Simulation summary

r²SCAN+U predicts that SrBi3Fe3TiO12 (P1) has an average volume per atom of 12 Å³ per atom.

HSEsol predicts that cubic SnMg3Tl24Cl32 (Pm-3m) has a calculated band gap of 3.1 eV.

r2SCAN gives a (103) slab of orthorhombic ZnNi8Si2 (Immm) (no spin) an E_surf of 2.3 J/m^2.

r2SCAN predicts that cubic NbN (Fm-3m) has a calculated density of 8.27 g/cm³, an energy relative to competing phases of 231 meV/atom, a cohesion energy of 6.72 eV per atom and a DOS at E_F of 0.43 per eV per atom. Measurements on it find a density of 8.47 g/cm³ (cubic, 298 K) and a cohesive energy of 7.49 eV per atom (NaCl type).

r2SCAN gives monoclinic Sc5AsTe5 (C2/m) a calculated density of 5.36 g/cm³, an energy relative to competing phases of 47 meV/atom, a cohesion energy of 4.56 eV per atom and a DOS at E_F of 0.44 per eV per atom.

r²SCAN+U predicts that alpha-Ga2O3 (R-3c) has a magnetization M of 0.0 μB per atom.

r2SCAN gives the (201) surface of MgPtIn (Pnma) an E_surf of 1.1 J/m^2.

r²SCAN+rVV10 predicts that ZnTe has a hydrogenic donor binding energy of 15.1 meV, a donor Bohr radius of 46.4 Å and an effective static dielectric constant seen by a point charge of 10.3.

HSE06 predicts that orthorhombic ZnBiCsTe3 (Cmcm) has a calculated smallest direct band-gap energy E_g,dir of 1.14 eV and a calculated E_gap with SO coupling of 0.47 eV.

r2SCAN gives BaGe2O5 (Cmce) a bulk modulus B of 113 GPa.

r²SCAN+rVV10 predicts that hexagonal In6PtSr (P-6m2) has an average volume per atom of 27 Å³ per atom.

RPBE gives the (10-10) surface of Hf3SiN2 (P63/mmc) (remark: on (10−10), next to Hf, N and Si) a dissociative adsorption barrier of gas-phase N2 (RPBE) of 1.17 eV.